the study of doping limits (r2SCAN, against HSE06's band edges) gives niobium oxyphosphate [P2_1/c, No. 14] an n-type doping limit below the conduction band minimum of -0.91 eV. the study of doping limits (r2SCAN, against HSE06's band edges) gives TbCuTeS [P2_1/c, No. 14] an n-type doping limit below the conduction band minimum of 0.43 eV. the study of doping limits (r2SCAN, against HSE06's band edges) predicts that Ti7Sn3O20 [Cmmm, No. 65] has an n-type doping limit below the conduction band minimum of 0.01 eV and a Fermi-level limit for hole doping, measured upward from the top of the valence band of 1.38 eV. the study of doping limits (r2SCAN+rVV10, against HSE06's band edges) predicts that LiCd2Al5Te10 [P1, No. 1] has an n-type doping limit below the conduction band minimum of 1.04 eV, a Fermi-level limit for hole doping, measured upward from the top of the valence band of 0.83 eV and a lower of the n-type and p-type doping limits of 0.83 eV. the study of doping limits (r2SCAN, against HSE06's band edges) gives GeSi9 [I-4, No. 82] an n-type doping limit below the conduction band minimum of -1.32 eV and a Fermi-level limit for hole doping, measured upward from the top of the valence band of -1.41 eV. the study of doping limits (r2SCAN, against HSE06's band edges) predicts that scandium dioxide [C2/m, No. 12] has an n-type doping limit below the conduction band minimum of 2.45 eV and a Fermi-level limit for hole doping, measured upward from the top of the valence band of 0.29 eV. the study of doping limits (r2SCAN+rVV10, against HSE06's band edges) gives Ca3TeSe2 [P-3m1, No. 164] an n-type doping limit below the conduction band minimum of -1.19 eV, a Fermi-level limit for hole doping, measured upward from the top of the valence band of -0.58 eV and a higher of the two doping limits, each measured into the gap from its band edge of -0.58 eV. the study of doping limits (r2SCAN, against HSE06's band edges) gives Bi2GeO5 [Cmc21] an n-type doping limit below the conduction band minimum of 0.67 eV. the study of doping limits (r2SCAN+rVV10, against HSE06's band edges) predicts that molybdenum sulfide selenide [Pnnm, No. 58] has an n-type doping limit below the conduction band minimum of -1.04 eV. the study of doping limits (r2SCAN+rVV10, against HSE06's band edges) gives NaInGeSe4 [Pnma, No. 62] an n-type doping limit below the conduction band minimum of 0.44 eV. the study of doping limits (r2SCAN, against HSE06's band edges) gives silver copper sulfide [Cmcm, No. 63] an n-type doping limit below the conduction band minimum of 0.57 eV. the study of doping limits (r2SCAN+rVV10, against HSE06's band edges) predicts that Ga4AlN5 [P-4m2, No. 115] has an n-type doping limit below the conduction band minimum of -1.22 eV. the study of doping limits (r2SCAN+rVV10, against HSE06's band edges) predicts that Cs2ZnZrSe4 [Fddd] has an n-type doping limit below the conduction band minimum of 0.83 eV, a Fermi-level limit for hole doping, measured upward from the top of the valence band of 0.07 eV and a higher of the two doping limits, each measured into the gap from its band edge of 0.83 eV. the study of doping limits (r2SCAN, against HSE06's band edges) gives Na4CaWN4 [Cm, No. 8] an n-type doping limit below the conduction band minimum of 0.30 eV. the study of doping limits (r2SCAN, against HSE06's band edges) gives SmZnAsO [P4/nmm] an n-type doping limit below the conduction band minimum of 0.76 eV and a Fermi-level limit for hole doping, measured upward from the top of the valence band of -0.79 eV. the study of doping limits (r2SCAN+rVV10, against HSE06's band edges) gives W3Te4Se2 [C2/c] an n-type doping limit below the conduction band minimum of -0.82 eV. the study of doping limits (r2SCAN+rVV10, against HSE06's band edges) predicts that Sb4As2Se3 [C2/m, No. 12] has an n-type doping limit below the conduction band minimum of 0.15 eV and a Fermi-level limit for hole doping, measured upward from the top of the valence band of -0.05 eV. the study of doping limits (r2SCAN+rVV10, against HSE06's band edges) predicts that Mg5InAl9Te20 [I-4] has an n-type doping limit below the conduction band minimum of 0.92 eV, a Fermi-level limit for hole doping, measured upward from the top of the valence band of 1.12 eV and a lower of the n-type and p-type doping limits of 0.92 eV. the study of doping limits (r2SCAN, against HSE06's band edges) predicts that BaSrSiO4 [Pnma, No. 62] has an n-type doping limit below the conduction band minimum of -0.40 eV. the study of doping limits (r2SCAN, against HSE06's band edges) predicts that GeSi7 [I-42m, No. 121] has an n-type doping limit below the conduction band minimum of -1.27 eV and a Fermi-level limit for hole doping, measured upward from the top of the valence band of -1.38 eV. the study of doping limits (r2SCAN, against HSE06's band edges) gives stannite-type CZTS an n-type doping limit below the conduction band minimum of 0.39 eV and a Fermi-level limit for hole doping, measured upward from the top of the valence band of 0.18 eV. the study of doping limits (r2SCAN, against HSE06's band edges) gives K3NaCu4Se4 [P4mm] an n-type doping limit below the conduction band minimum of 1.35 eV and a Fermi-level limit for hole doping, measured upward from the top of the valence band of -0.62 eV. the study of doping limits (r2SCAN, against HSE06's band edges) predicts that strontium cyanate [R3c, No. 161] has an n-type doping limit below the conduction band minimum of 1.39 eV. the study of doping limits (r2SCAN+rVV10, against HSE06's band edges) gives Mg2SnSiAs4 [I-4, No. 82] an n-type doping limit below the conduction band minimum of 0.28 eV, a Fermi-level limit for hole doping, measured upward from the top of the valence band of 0.46 eV and a higher of the two doping limits, each measured into the gap from its band edge of 0.46 eV.